First-principles data

Crystal	Symmetry	Case	Functional	Remark	Result
polar orthorhombic hafnium oxide	#29	Ta substituting for Hf, charge 0, spin 1/2, about C1 symmetry, nucleus: O with 1 Ta at 2.13 Å and 3 Hf at 2.13 to 2.23 Å, 2.13 Å from the atom with the most spin	PBEsol on HSE06 geometries	the electron may be partly the host's own	¹⁷O Fermi contact term 1.51 MHz; anisotropic part b of the ¹⁷O hyperfine interaction (A∥ = a_iso + 2b) -4.28 MHz; ¹⁷O quadrupole coupling constant -1.84 MHz; Voronoi spin population of the atom 0.042 electrons
θ-alumina	#12	vacancy–H defect pair (V_Al–H_i), charge -1, spin 1/2, on the Al site with 4 O at a mean 1.77 Å, about Cs symmetry, nucleus: O with 2 Al at 1.89 to 1.90 Å, with the most spin	r2SCAN on HSE06 geometries	in a test radical the isotropic part was over 25% off the all-electron value	¹⁷O Fermi contact term -102 MHz; anisotropic part b of the ¹⁷O hyperfine interaction (A∥ = a_iso + 2b) -128 MHz